According to r2SCAN, α′-AlH₃ (at 300 kelvin) has a median mean free path Λ of thermal energy carriers of 77 nm, a thermal-conductivity-weighted median phonon group velocity of 4.7 km s⁻¹ and a median relaxation time of heat-carrying phonons of 17 ps.
At the r2SCAN level, Mg₈B₅N₁₀I (Imma) (at 600 kelvin) shows a median mean free path Λ of thermal energy carriers of 13 nm, a thermal-conductivity-weighted median phonon group velocity of 2.5 km s⁻¹ and a median relaxation time of heat-carrying phonons of 4.8 ps.
According to r²SCAN+U, NiU₂O₆ (P321) (at 600 kelvin) has a median mean free path Λ of thermal energy carriers of 26 nm, a thermal-conductivity-weighted median phonon group velocity of 2.3 km s⁻¹ and a median relaxation time of heat-carrying phonons of 9.5 ps.
At the r2SCAN level, Dy2O3 (P-3m1) (at 300 K) shows a median mean free path Λ of thermal energy carriers of 16 nm, a thermal-conductivity-weighted median phonon group velocity of 3.1 km s⁻¹ and a median relaxation time of heat-carrying phonons of 5.7 ps.
At the r2SCAN level, MgSn(PO4)2 (C2/m) (at 300 K) shows a median mean free path Λ of thermal energy carriers of 28 nm, a thermal-conductivity-weighted median phonon group velocity of 3.5 km s⁻¹ and a median relaxation time of heat-carrying phonons of 8.2 ps.
According to r²SCAN+rVV10, AgInGeSe₄ (I4̄) (at 300 kelvin) has a median mean free path Λ of thermal energy carriers of 78 nm, a thermal-conductivity-weighted median phonon group velocity of 1.7 km s⁻¹ and a median relaxation time of heat-carrying phonons of 43 ps.
According to r²SCAN+U, YCrTiO5 (Pbam) (at 300 K) has a median mean free path Λ of thermal energy carriers of 30 nm, a thermal-conductivity-weighted median phonon group velocity of 3.8 km s⁻¹ and a median relaxation time of heat-carrying phonons of 5.7 ps.
At the r2SCAN level, BaBe2Si2O7 (Pnma) (at 600 K) shows a median mean free path Λ of thermal energy carriers of 2.4 nm, a thermal-conductivity-weighted median phonon group velocity of 2.5 km s⁻¹ and a median relaxation time of heat-carrying phonons of 1.2 ps.
According to r²SCAN+rVV10, Cd2Sn2AsP3 (C2) (at 300 K) has a median mean free path Λ of thermal energy carriers of 310 nm, a thermal-conductivity-weighted median phonon group velocity of 2.4 km s⁻¹ and a median relaxation time of heat-carrying phonons of 140 ps.
According to r²SCAN+U, FeGeO3 clinopyroxene (C2/c) (at 300 K) has a median mean free path Λ of thermal energy carriers of 49 nm, a thermal-conductivity-weighted median phonon group velocity of 3.1 km s⁻¹ and a median relaxation time of heat-carrying phonons of 12 ps.
According to r2SCAN, scheelite-type HfGeO₄ (at 600 kelvin) has a median mean free path Λ of thermal energy carriers of 25 nm, a thermal-conductivity-weighted median phonon group velocity of 3.2 km s⁻¹ and a median relaxation time of heat-carrying phonons of 6.2 ps.
At the r2SCAN level, Cu₉SbAs₂S₁₂ (I4̄2m) (at 300 kelvin) shows a median mean free path Λ of thermal energy carriers of 98 nm, a thermal-conductivity-weighted median phonon group velocity of 2.7 km s⁻¹ and a median relaxation time of heat-carrying phonons of 33 ps.
At the r2SCAN level, Na₂ZnSi₂O₆ (Fdd2) (at 300 kelvin) shows a median mean free path Λ of thermal energy carriers of 21 nm, a thermal-conductivity-weighted median phonon group velocity of 3.2 km s⁻¹ and a median relaxation time of heat-carrying phonons of 7.3 ps.
At the r²SCAN+rVV10 level, CaLaPS (R3m) (at 300 kelvin) shows a median mean free path Λ of thermal energy carriers of 33 nm, a thermal-conductivity-weighted median phonon group velocity of 2.5 km s⁻¹ and a median relaxation time of heat-carrying phonons of 12 ps.
According to r2SCAN, Cu₃MgScSe₄ (P4̄3m) (at 300 kelvin) has a median mean free path Λ of thermal energy carriers of 61 nm, a thermal-conductivity-weighted median phonon group velocity of 2.0 km s⁻¹ and a median relaxation time of heat-carrying phonons of 24 ps.
At the r²SCAN+rVV10 level, CrP₂S₇ (C2) (at 300 kelvin) shows a median mean free path Λ of thermal energy carriers of 7.3 nm, a thermal-conductivity-weighted median phonon group velocity of 2.1 km s⁻¹ and a median relaxation time of heat-carrying phonons of 2.7 ps.
According to r²SCAN+U, SrFe₂O₄ (P2₁/m) (at 300 kelvin) has a median mean free path Λ of thermal energy carriers of 46 nm, a thermal-conductivity-weighted median phonon group velocity of 3.3 km s⁻¹ and a median relaxation time of heat-carrying phonons of 12 ps.
At the r²SCAN+rVV10 level, Mg2TeSe (R3m) (at 300 K) shows a median mean free path Λ of thermal energy carriers of 84 nm, a thermal-conductivity-weighted median phonon group velocity of 2.1 km s⁻¹ and a median relaxation time of heat-carrying phonons of 42 ps.
According to r2SCAN, Y₆MnSi₂S₁₄ (P3) (at 600 kelvin) has a median mean free path Λ of thermal energy carriers of 16 nm, a thermal-conductivity-weighted median phonon group velocity of 3.1 km s⁻¹ and a median relaxation time of heat-carrying phonons of 4.5 ps.
According to r2SCAN, ordered Mg₀.₅Hg₀.₅S (Cm) (at 300 kelvin) has a median mean free path Λ of thermal energy carriers of 8.1 nm, a thermal-conductivity-weighted median phonon group velocity of 2.0 km s⁻¹ and a median relaxation time of heat-carrying phonons of 3.8 ps.
At the r2SCAN level, Ba2GeSi3O10 (P21) (at 300 K) shows a median mean free path Λ of thermal energy carriers of 10 nm, a thermal-conductivity-weighted median phonon group velocity of 2.3 km s⁻¹ and a median relaxation time of heat-carrying phonons of 4.4 ps.
At the r²SCAN+U level, Sr₂Co(SeO₃)₃ (P1̄) (at 300 kelvin) shows a median mean free path Λ of thermal energy carriers of 19 nm, a thermal-conductivity-weighted median phonon group velocity of 2.2 km s⁻¹ and a median relaxation time of heat-carrying phonons of 7.5 ps.
According to r²SCAN+rVV10, LiBaSb (P6₃/mmc) (at 300 kelvin) has a median mean free path Λ of thermal energy carriers of 26 nm, a thermal-conductivity-weighted median phonon group velocity of 1.7 km s⁻¹ and a median relaxation time of heat-carrying phonons of 15 ps.
According to r2SCAN, B3 BeSe (at 600 kelvin) has a median mean free path Λ of thermal energy carriers of 66 nm, a thermal-conductivity-weighted median phonon group velocity of 3.1 km s⁻¹ and a median relaxation time of heat-carrying phonons of 20 ps.
At the r2SCAN level, PdAu₂F₈ (P2₁/c) (at 300 kelvin) shows a median mean free path Λ of thermal energy carriers of 16 nm, a thermal-conductivity-weighted median phonon group velocity of 1.5 km s⁻¹ and a median relaxation time of heat-carrying phonons of 11 ps.
At the r²SCAN+rVV10 level, ordered CaTe₀.₅Se₀.₂₅S₀.₂₅ (P2/m) (at 600 kelvin) shows a median mean free path Λ of thermal energy carriers of 32 nm, a thermal-conductivity-weighted median phonon group velocity of 2.4 km s⁻¹ and a median relaxation time of heat-carrying phonons of 12 ps.
According to r²SCAN+U, Y2MnO4(AsO4) (I-4m2) (at 300 K) has a median mean free path Λ of thermal energy carriers of 34 nm, a thermal-conductivity-weighted median phonon group velocity of 3.5 km s⁻¹ and a median relaxation time of heat-carrying phonons of 9.4 ps.
According to r2SCAN, Mn2TiS4 (Imma) (at 300 K) has a median mean free path Λ of thermal energy carriers of 50 nm, a thermal-conductivity-weighted median phonon group velocity of 2.9 km s⁻¹ and a median relaxation time of heat-carrying phonons of 13 ps.
At the r2SCAN level, Zn₂SiO₄-III (Pnma) (at 600 kelvin) shows a median mean free path Λ of thermal energy carriers of 46 nm, a thermal-conductivity-weighted median phonon group velocity of 2.8 km s⁻¹ and a median relaxation time of heat-carrying phonons of 16 ps.
At the r2SCAN level, ordered NiGe₀.₂₅Si₀.₇₅ (P2₁/m) (at 300 kelvin) shows a median mean free path Λ of thermal energy carriers of 41 nm, a thermal-conductivity-weighted median phonon group velocity of 3.6 km s⁻¹ and a median relaxation time of heat-carrying phonons of 9.7 ps.
At the r²SCAN+rVV10 level, Ba₃CeZrS₆ (R3̄c) (at 600 kelvin) shows a median mean free path Λ of thermal energy carriers of 16 nm, a thermal-conductivity-weighted median phonon group velocity of 2.4 km s⁻¹ and a median relaxation time of heat-carrying phonons of 6.4 ps.
At the r²SCAN+U level, SrZnMn(PO₄)₂ (P1̄) (at 600 kelvin) shows a median mean free path Λ of thermal energy carriers of 9.8 nm, a thermal-conductivity-weighted median phonon group velocity of 2.8 km s⁻¹ and a median relaxation time of heat-carrying phonons of 3.2 ps.